DFT results

monoclinic Mn3MoSc2 (C2/m, #12) | r²SCAN + SOC | orbital moment of Sc with magnetisation in the [1 0 −0.04] direction: -0.002 μ_B | orbital moment of Mo with magnetisation in the [1 0 −0.04] direction: 0.009 μ_B | orbital moment of Sc with magnetisation in the [0.33 0 1] direction: -0.001 μ_B | orbital moment of Mo with magnetisation in the [0.33 0 1] direction: 0.005 μ_B
orthorhombic NiPtRhTi (Pmmm, #47) | r²SCAN + SOC | Rh orbital magnetic moment (spin quantization axis along b): 0.019 μ_B | Pt orbital magnetic moment (spin quantization axis along b): 0.025 μ_B
cubic Cl6MnPbRb2 (Fm-3m, #225) | r²SCAN + SOC | orbital moment μ_L of Mn with magnetisation parallel to [1 1 −1]: 0.007 μ_B | orbital moment μ_L of Mn with magnetisation parallel to [1 −1 0]: 0.007 μ_B
monoclinic Fe2Sb2Sn (C2/c, #15) | r²SCAN + SOC | Fe orbital magnetic moment (spin quantization axis along b): 0.087 μ_B | orbital moment of Fe with magnetisation in the [−0.01 0 1] direction: 0.088 μ_B
rhombohedral Ga2MgMnO6 (R3, #146) | r²SCAN + SOC | orbital moment of Mn with magnetisation in the [−0.64 0.26 1] direction: -0.014 μ_B | orbital moment of Mn with magnetisation in the [0.05 1 −0.07] direction: -0.013 μ_B
rhombohedral I8Mg3V (R-3m, #166) | r²SCAN + SOC | orbital moment of V with magnetisation in the [−0.42 0.42 1] direction: 0.017 μ_B | orbital moment μ_L of V with magnetisation parallel to [110]: 0.017 μ_B
trigonal FeO6RbTe (P312, #149) | r²SCAN + SOC | m_orb(Fe) for M ∥ c: 0.004 μ_B | orbital moment μ_L of Fe with magnetisation parallel to [1 −1 0]: 0.005 μ_B
rhombohedral Cr3Mg2MnS8 (R-3m, #166) | r²SCAN + SOC | m_orb(Cr) for M ∥ c: -0.017 μ_B | μ_orb of Cr (spins ∥ a): -0.017 μ_B
tetragonal CoGe3Pt4Y2 (P-4m2, #115) | r²SCAN + SOC | m_orb(Y) for M ∥ c: -0.009 μ_B
Mg2Co2Al (Immm) | r²SCAN + SOC | m_orb(Al) for M ∥ c: -0.003 μ_B | Al orbital magnetic moment (spin quantization axis along b): -0.003 μ_B
Fe(NO3)3·5H2O (P-1) | r²SCAN + SOC | orbital moment of Fe with magnetisation in the [0.05 0.99 1] direction: 0.014 μ_B | orbital moment of Fe with magnetisation in the [1 −0.09 −0.18] direction: 0.013 μ_B
Bi2MgMnO6 (R3) | r²SCAN + SOC | orbital moment of Mn with magnetisation in the [−0.12 1 0.03] direction: -0.019 μ_B | orbital moment of Mn with magnetisation in the [1 0.65 −0.35] direction: -0.018 μ_B
orthorhombic Au3Mn (Pmmn, #59) | r²SCAN + SOC | Mn orbital magnetic moment (spin quantization axis along b): -0.004 μ_B | μ_orb of Mn (spins ∥ a): -0.001 μ_B
orthorhombic CoMgNi14 (Amm2, #38) | r²SCAN + SOC | Co orbital magnetic moment (spin quantization axis along b): 0.087 μ_B
monoclinic Ni2Pd6Pt (C2/m, #12) | r²SCAN + SOC | orbital moment of Ni with magnetisation in the [−0.85 0 1] direction: 0.067 μ_B | orbital moment of Pt with magnetisation in the [−0.85 0 1] direction: 0.116 μ_B
tetragonal Al2Ir2Mn2TaZr (P-4m2, #115) | r²SCAN + SOC | m_orb(Mn) for M ∥ c: 0.023 μ_B | m_orb(Ir) for M ∥ c: 0.022 μ_B | μ_orb of Mn (spins ∥ a): 0.030 μ_B